Calculated properties

When the reaction O-H* + MoF6 → O-MoF5* + HF on methylated amorphous SiO2 with 2.8 Si-CH3/nm² and 1.4 OH/nm² (model of SiOCH) (1.45 nm² cell, gas at 10 Pa) is calculated with transition-state theory on optB88-vdW//r²SCAN+rVV10 (remark: r2SCAN+rVV10 missed its lab check on sticking probabilities; one patch of a glass that a learned potential made; the slab may have a lower form), the base-10 logarithm of the per-site net rate in s⁻¹ at 150 °C, assuming no competing reactions is -4.7, the base-10 logarithm of the per-site net rate in s⁻¹ at 250 °C, assuming no competing reactions is -3.9, the base-10 logarithm of the per-site net rate in s⁻¹ at 350 °C, assuming no competing reactions is -3.3 and the base-10 logarithm of the per-site net rate in s⁻¹ at 450 °C, assuming no competing reactions is -2.9. We ran RPBE on a 3-atom In cluster on bare NiSi(010), in the setting Pnma, whose b is the shortest axis (lowest form found, unreacted with the surface) (remark: the same calculation in r2SCAN+rVV10 missed its lab check; the thin slab distorts; the surface is metastable, as it has a lower form) and found that its Eb = [n E_adatom/slab − E_cluster/slab − (n − 1) E_slab]/n is -0.07 eV, its reaction energy for cluster(N) → cluster(N−1) + isolated adatom, all adsorbed is -0.09 eV and its cohesive energy per atom of the adsorbed cluster, including its bonding to the surface, vs. free atoms (positive = bound) is 2.55 eV. When the gas-phase ion-pair formation e⁻ + SnMeI → SnI⁺ + CH3⁻ + e⁻ is calculated with CCSD(T)//ωB97X-D3(BJ) (remark: not checked against measurements), the 0 K thermochemical threshold energy is 9.22 eV. When interstitial H near the interface of amorphous HfO2 on amorphous In3GaZn2O8 (0.2 Å into the amorphous HfO2 from interface 1, bonded to 1 O at charge +1, bonded to 1 In + 1 Zn at charge -1) is calculated with r²SCAN (remark: one site in one model; shallow levels aren't counted), the lowest-formation-energy charge state across the whole amorphous In3GaZn2O8 band gap is 1 e. We ran a mean-field microkinetic model on RPBE//rev-vdW-DF2 (worse than guessing on published processes) on thermal ALD of Al3Ta on Al-terminated Al3Ta(110) from TaCp(CO)4, then Al(CH3)2Cl, then H2 (doses: 10 Pa for 2 s then 100 Pa for 10 s then 100 Pa for 10 s, with 5 s purges) (remark: this model missed its lab check; the model has no sink for the precursor's carbon, so any that stays limits growth; no growth of Al3Ta; that may be false, as this functional puts deposition too far uphill) and found that its net Al GPC at 100 °C is 0.00 atoms/nm², its net Ta GPC at 100 °C is 0.00 atoms/nm², its net Al GPC at 200 °C is 0.00 atoms/nm² and its net Ta GPC at 200 °C is 0.00 atoms/nm². We ran r²SCAN on H at the Σ13 symmetric tilt grain boundary of hcp Ru with boundary plane (31-40) and tilt axis [0001] (one solute atom per 0.83 nm²) (remark: not checked against measurements; the host has moments that may be an artifact) and found that its free-surface segregation energy from an interstitial site in bulk Ru (negative if bound), solute left where the cleavage finds it is -0.84 eV. When the fcc Cu Σ5(210)[001] symmetric tilt grain boundary is calculated with r²SCAN (remark: this method missed its lab check), the GBE is 0.999 J/m2 and the excess volume per unit area is 0.35 Å. When a substitutional W impurity at the Hf site in m-HfO2 (charge -1, spin 3/2, about C1 symmetry, nucleus: O with 3 Hf at 2.12 to 2.26 Å and 1 W at 2.22 Å, 2.22 Å from the atom with the most spin) is calculated with HSE, the ¹⁷O hyperfine coupling (Axx + Ayy + Azz)/3 is -2.93 MHz, the ¹⁷O dipolar hyperfine coupling T (A∥ = a_iso + 2T) is 1.52 MHz, the electric quadrupole interaction constant eQV_zz/h of O-17 is -0.96 MHz, the nuclear quadrupole coupling asymmetry η is 0.63, the N↑ − N↓ in the atom's Voronoi cell is 0.077 electrons and the spin-up minus spin-down s occupation in the atom's PAW sphere is 0.001 electrons. When an O atom (bonded to 1 In, 1 Ga and 2 Zn; 3.13 Å from the defect) at an O vacancy holding one H (charge -1; as H on metal; the missing O was bonded to 2 In and 2 Zn; nearest metals Zn at 1.5 Å, In at 2.1 Å, In at 2.2 Å, Zn at 2.4 Å and In at 3.4 Å) in amorphous phase of In-Ga-Zn-O with 2:1:1 cation stoichiometry is calculated with LAK on r²SCAN geometries (remark: such values missed their lab check; a learned potential made the glass; it may ionize in a larger cell; metals trap two of the electrons, and in HSE06 such forms are almost never as stable as charge +1), the ¹⁷O quadrupolar coupling constant C_Q is -1.80 MHz. We ran transition-state theory on r²SCAN+rVV10 on the reaction O-H* + MoCl5 → O-MoCl4* + HCl at a full inhibitor layer of bis(dimethylamino)dimethylsilane (bound by SiMe2(NMe2)2 + H* → SiC4H12N* + C2H7N; 3.1 per nm²), less one molecule per cell, on a-Ta2O5 with an OH site density of 4.7 sites/nm² (1.27 nm² cell, gas at 10 Pa) (remark: not checked against measurements; an unconfirmed saddle; one patch of a glass that a learned potential made; other bonds change too; the slab has a lower form; with estimated vibrations) and found that its log10 of the fraction of impinging molecules that react at 400 °C is -0.4. We ran r²SCAN+rVV10 on the band of the bend of OH bonded to two La (mixed with the bend of OH bonded to three La; the lower in wavenumber of 2 such; one mode per cell) on hydroxylated (0001) face of La2O3 in the hexagonal phase with an areal density of 10.0 OH per nm² (1.2 nm² cell) (remark: such values missed their lab check in r2SCAN+rVV10; one of several forms of this termination) and found that its vibrational frequency in the harmonic approximation is 456 cm-1 and its harmonic band position after H → D exchange is 360 cm-1. We ran LDA on r²SCAN+rVV10 geometries on a free-standing (110) film of 8 cation layers cut from zinc blende (F-43m) ZnO (indexed on a 4.5 × 4.5 × 4.5 Å cell, bare) (remark: not checked against measurements) and found that its surface formation energy (mean of both faces) is 1.20 J/m2, its energy above the bulk wurtzite phase (P63mc) is 286.7 meV per cation, its energy of the crystal that it was cut from relative to the bulk wurtzite (P63mc) phase is 13.2 meV per cation and its vacuum-level difference ΔE_vac between the two sides (absolute value) is 0.00 eV. When the reaction Ti(CH3CH(CH3)O)4(g) + 2 SiH4(g) → TiSi2(s) + 4 CH3C(CH3)O(g) + 6 H2(g) is calculated with ωB97M(2) with measured sublimation enthalpies and rev-vdW-DF2's formation energy of the solid (remark: the same calculation in ωB97M-V missed its lab check), the change in enthalpy on reaction, ΔH, at 298 K is 4.38 eV. We ran r²SCAN+rVV10 on t-phase HfO2 (space group P42/nmc) with 6.25 cation% Ca and 6.25 cation% Mo (stress-free, one quasi-random Hf28Ca2Mo2O64 cell) (remark: the tetragonal cell is distorted, and is tetragonal only on average) and found that its cell volume normalised by the number of cation sites is 33.41 Å3. We ran HSE06-D3//r²SCAN+rVV10 on CH3 adsorbed on fluorinated α-Al2O3(0001), with 15.3 bridging F per nm² (coverage 0.73 per nm², intact) (remark: not checked against measurements) and found that its adsorption energy (negative if bound) is -0.13 eV. We ran ωB97X-D3(BJ) on the gas-phase reaction Ru(C2H5)Cp(CO) + cyclo[NHSiH2NHSiH2] → RuH(cyclo[NSiH2NHSiH2])(C2H5)Cp(CO) (second reactant: a molecular model of a silazane ring of two Si; surface modeled: silicon nitride) (remark: a species has a lower, rearranged form) and found that its Ru Hirshfeld charge (product) is 0.44 e.